Computed values

near-interface H interstitial in GeO2/Ge(110) (distance to interface 2 = 1.8 Å, in a-GeO2, CN(O) = 1 at q = +1, CN(O) = 1 at q = -1) was studied in HSE06 (remark: one site in one model; one charge is only metastable; the H stays a proton, with its electrons on the stack's own atoms; its depth differs with its charge; this method missed its lab check), where its transition level above valence band of amorphous GeO2 (+1/-1) equals 4.15 eV and its transition level below conduction band of amorphous GeO2 (+1/-1) equals 1.04 eV.

Si3H8 adsorbed on Si-terminated TaSi2(10-12) with 11.8 × 10¹⁴ atoms/cm² of predeposited Si (A = 1.53 nm²) was studied in optB88-vdW//rev-vdW-DF2 (remark: the same calculation in rev-vdW-DF2 missed its lab check on clean surfaces; an adsorbed state may be short-lived; it may split as it lands; the clean surface was searched harder than the layer; it binds differently on the clean surface), where its change in adsorption energy from the clean surface (positive if weaker) equals 0.24 eV.

Within HSE06 on r2SCAN geometries, an O atom (bonded to 3 Ga; 2.44 Å from the defect) at an O vacancy with one H 4.3 Å away (charge +1; as H on metal; the missing O was bonded to 1 In and 2 Ga; the metals nearest to the vacant site are Ga at 1.9 Å, In at 2.0 Å, Ga at 2.3 Å, In at 2.9 Å and Ga at 3.5 Å) in a-InGaO (In:Ga = 1:2) (remark: such values missed their lab check; a learned potential made the glass) is found to have a quadrupole coupling C_Q of ¹⁷O of 3.71 MHz.

Within r²SCAN, an V atom dissolved interstitially in amorphous Ir45Ta55 (starting positions at the largest voids, after relaxation, mean over sites) (remark: a learned potential made the glass) is found to have a Bader charge of V (at the easiest hop's saddle) of 0.64 e, a Bader volume of V (at the easiest hop's saddle) of 11.0 Å³, a magnetic moment of V (at the easiest hop's saddle) of 0.2 μB and a distance from V to its nearest atom (at the easiest hop's saddle) of 2.37 Å.